Simulation summary

Ta(CH3CH(CH2)CH3)I4 adsorbed on Al3Ta(110) terminated by a layer of Al atoms | rev-vdW-DF2 (remark: some starts fell apart, so it may be short-lived) | shortest Ta–Al bond length between adsorbate and surface: 2.80 Å | nearest-neighbour distance from adsorbate Ta to surface Ta: 2.85 Å | shortest C–Al bond length between adsorbate and surface: 2.07 Å | shortest I–Al bond length between adsorbate and surface: 2.65 Å | Ta-C bond length of the adsorbed species: 2.48 Å | Ta-H bond length of the adsorbed species: 2.18 Å